Calculated properties

Zn6SeTe5 (Cm, monoclinic), Se_Te^{0} (site 4 of 5), 36-atom cell, chemical potentials of the pure elements / DFT (PBEsol) / E_f -0.41 eV
AuCu5Sn4Bi2 (P3m1), neutral Bi vacancy (next to 6 Cu), 36-atom cell, from the pure elements / BEEF-vdW (remark: doubtful: it includes the strain energy of another functional's geometry) / E_f 0.84 eV
Ta2Pd9Te (P4/mmm, tetragonal), O_i^{0}, 24-atom cell, chemical potentials of the pure elements / DFT (PBEsol) / E_f -0.72 eV
Fe2Pt4Ni3 (C2/m, monoclinic), V_Ni^{0} (next to 4 Fe and 8 Pt), 36-atom cell, chemical potentials of the pure elements / DFT (PBEsol) / E_f 1.29 eV
YHfCoAs2 (P63mc, hexagonal), As_Co^{0}, 30-atom cell, chemical potentials of the pure elements / vdW-DF2 / E_f 2.75 eV
Hg3Zn2Se5 (Cm), neutral Hg vacancy (site 1 of 3), 30-atom cell, from the pure elements / DFT (PBEsol) (remark: doubtful) / E_f 1.76 eV
Ti2Al5 (P-1, triclinic), V_Al^{0} (site 1 of 3), in the aluminum-rich limit, using a cell of 28 atoms / DFT (r2SCAN) / E_f 1.78 eV
Ge6Si5C3 (Cm, monoclinic), C_Ge^{0} (site 3 of 6), 28-atom cell, chemical potentials of the pure elements / DFT (LDA) (remark: doubtful: it includes the strain energy of another functional's geometry) / E_f 1.63 eV
LaAu6Si2 (P4/mmm, tetragonal), V_Si^{0}, 36-atom cell, chemical potentials of the pure elements / PET-OMat-S (machine-learned potential) / E_f 1.13 eV
Mo2N3 (Cm, monoclinic), C_i^{0}, in the nitrogen-rich limit, using a cell of 30 atoms / MACE-MPA-0 (machine-learned potential) / E_f 1.29 eV
ordered K0.5Na0.5SnCl3 (R3, rhombohedral), Na_Sn^{0} (6-fold site), 30-atom cell, chemical potentials of the pure elements / hybrid DFT (HSE06) / E_f -0.90 eV
RbSbTe2 (R-3m, rhombohedral), V_Te^{0}, 28-atom cell, chemical potentials of the pure elements / DFT (r2SCAN) / E_f 2.04 eV